DFT results

Crystal & Case & Method & Rise of the GeF3 (at 24.39 fs) [Å] & Rise of the GeF3 (at 50.54 fs) [Å] & Rise of the GeF3 (at 79.96 fs) [Å] & Rise of the GeF3 (at 125.73 fs) [Å] & Rise of the GeF3 (at 184.57 fs) [Å] \\
\hline
p(2×2)-reconstructed Ge(100) slab (initially adsorbate-free, tilted dimers) with F added at a surface density of 15.6 nm⁻² & recoil ejection of GeF3 from the surface, 1.28 nm² cell, 0 K, one simulation of a 3.807 eV kick along the outward normal to the whole GeF$_{3}$ unit, which is anchored by 1 Ge-Ge bond and whose Ge sits 1.12 Å below the top atom & r2SCAN molecular dynamics & 0.560 & 1.06 & 1.51 & 2.02 & 2.51 \\